{"formula": "Si(111):H (1 H per top Si)", "case": "etch step (*Si)2SiBr2 + HBr(g) → (*Si)SiBr3 + *SiH (HBr breaking the Si-Si back bond; once the site has reacted with 1 HBr), in-plane cell area of 1.15 nm²", "xc": "RPBE//r2SCAN+rVV10", "remark": "not checked against measurements", "reactant adsorption energy (negative if bound) [eV]": 0.04, "product energy relative to the separated reactants at the best site found [eV]": 0.03}
{"formula": "4H-SiC", "sg": "P63mc", "case": "B on C's site next to Mg on Si's site, on the hexagonal site of C and the hexagonal site of Si, net spin 0 μB at charge +3 and 1 μB at charge +2, in a metastable form at charge +2", "xc": "r²SCAN", "remark": "it has rearranged away from the named sites; the same atoms are lower as another defect; one charge is never the lowest (negative U); one charge would lose its carrier to a band; such values missed their lab check", "Franck–Condon shift dFC in charge state +2, from the geometry of charge state +3 [eV]": 1.64}
{"formula": "β-Si3N4(0001) with 6.0 OH and 6.0 NH per nm²", "case": "ordered monolayer of the silanetriol C6H3F5O3Si (O-H* + R-Si(OH)3 → O-Si(OH)2R* + H2O, R = pentafluorophenyl), 2 molecules per nm², 1 per cell", "xc": "BEEF-vdW on rev-vdW-DF2 geometries", "remark": "not checked against measurements; the silanes aren't cross-linked; the uncoated surface has a lower, rebuilt form", "grafting energy per molecule from the vapour onto the ungrafted surface (favourable when negative) [eV]": -0.99}
{"formula": "orthorhombic ordered Mg0.5Zn0.5O", "sg": "Pmc21, no. 26", "case": "Ca incorporated on the Mg sublattice (Ca_Mg), ordered alloy", "xc": "DD-RSH-CAM", "Ca–O nearest-neighbour bond length for charge +1 [Å]": 2.14, "off-center displacement of Ca (charge state +1) [Å]": 0.06, "Ca–O nearest-neighbour bond length for charge 0 [Å]": 2.17, "off-center displacement of Ca (charge state 0) [Å]": 0.04}
{"formula": "clean GaN (10-10)", "case": "reaction B(C2H5)3(g) → B(C2H5)2* + C2H5* (dissociative adsorption; B(C2H5)2 goes to the N atom and C2H5 to the Ga atom) at two top atoms that face each other across a trough (bare Ga and bare N), surface supercell of 1.32 nm²", "xc": "RPBE//r2SCAN+rVV10", "remark": "r2SCAN+rVV10 missed its lab check on barriers", "activation energy with respect to the adsorbed reactant [eV]": 0.60, "transition-state energy relative to the separated reactants [eV]": 0.84, "Ea,rev [eV]": 0.98, "energetic span of the reaction path (largest rise from any state to a later one) [eV]": 0.84}
{"formula": "bare Mo(110) surface", "case": "reaction Ti(NMe2)3* → Ti(NMe2)2* + NMe2* (further dissociation; following Ti(NMe2)4 → Ti(NMe2)3* + NMe2*; the grafted Ti is bonded to four Mo of the surface), surface supercell of 1.12 nm²", "xc": "r2SCAN+rVV10", "TS bond length of the Ti–N bond that is cleaved [Å]": 2.77, "lower limit of the transition-state imaginary frequency [cm^-1]": 38}
{"formula": "Si-N hydrolysis in Si(OSiH3)(NH2)2-NHSiH3 (SiON cluster model, aqueous, NH3-assisted)", "case": "extra explicit waters: 3, etchant: 1 M, mechanism: associative", "xc": "r2SCAN-D4/SMD//B3LYP-D4", "remark": "this method missed its lab check; probably overstates the barrier, as another protonated group would leave first; ωB97M-V's Si-N barriers are far below those from measured etch rates", "Gibbs energy of activation at 25 °C taken as the largest increase from the reactants or any preceding minimum [kJ/mol]": 46.0, "log10(k_Eyring/s⁻¹) per bond at 25 °C with 1 mol/L etchant": 4.7}
{"formula": "the reaction cyclo[CCH2CH2CCHCH2CHCH]* + O* → cyclo[CCCH2CH2CCHCH2CH]* + OH* on Ir(100)", "xc": "harmonic transition-state theory on RPBE//rev-vdW-DF2", "log₁₀(k1/s⁻¹), forward step, per site with θ = 1 for each adsorbed reactant, T = 200 °C": 5.7, "log₁₀(k1/s⁻¹), forward step, per site with θ = 1 for each adsorbed reactant, T = 300 °C": 7.0, "log₁₀(k1/s⁻¹), forward step, per site with θ = 1 for each adsorbed reactant, T = 400 °C": 8.0, "log10 of the reverse rate constant in s⁻¹ at 300 °C, per site at unit coverages": 2.7}
{"formula": "aqueous-phase conversion of [Rh(H2O)6]³⁺ to [Rh(C2H7NO)(H2O)4]³⁺ by uptake of neutral C2H7NO and loss of 2 H2O", "case": "ligand, in any protonation state: ethanolamine", "xc": "ωB97M-V/SMD//B3LYP-D4 with 12 explicit outer waters plus a DLPNO-CCSD(T) correction found without them", "remark": "the same calculation in ωB97M-V/SMD missed its lab check; the method's mean absolute error on like measurements is 2.3 log units", "log stability constant (log₁₀ K) at 25 °C": 16.3}
{"formula": "surface-hydroxylated m-HfO2(-111) (2.3 OH_t and 2.3 OH_br per nm²)", "case": "surface O atom (bonded to 3 Hf, and to Co of the adsorbate; 1.2 Å below the adsorbate-free surface's top heavy atom) beside the adsorbed product of the step Co(CO)3(NO) → Co(CO)2(NO)* + CO, 0.76 nm⁻² coverage", "xc": "r2SCAN+rVV10", "remark": "the product may have lower forms", "minimum bond distance r_min(O–Hf) [Å]": 2.10, "largest bonded O–Hf distance [Å]": 2.30, "O–Co bond length to the adsorbate [Å]": 1.99}
{"formula": "α-cristobalite SiO2(101) with 4.9 NH2 per nm²", "case": "etch step (*O)SiF3 + HCl(g) → *OH + SiClF3(g) (HCl breaking the last Si-O back bond; once the site has reacted with 2 HF), 1.63 nm² cell", "xc": "transition-state theory on HSE06-D3(BJ)//r2SCAN+rVV10 with a ωB97M-V cluster correction", "remark": "r2SCAN+rVV10 missed its lab check on barriers; a higher saddle may lie on the way; the surface is metastable, as it has a lower form", "base-10 logarithm of the reaction rate in s⁻¹ per unoccupied site, starting from the gaseous reactant at 1 Torr and 250 °C": -8.3, "base-10 logarithm of the reaction rate in s⁻¹ per unoccupied site, starting from the gaseous reactant at 1 Torr and 600 °C": -4.1}
{"formula": "wurtzite AlN", "sg": "P63mc", "case": "Ge on Al's site next to Zr on Al's site, in its lowest form at each charge", "xc": "DD-r2SCAN", "remark": "not checked against measurements", "(0/−1) defect level above the top of the valence band [eV]": 4.98, "pressure coefficient of the energy separation from the VBM up to the (0/-1) level [meV/GPa]": 8, "d(EC − ET)/dp, 0/-1 level [meV/GPa]": 36}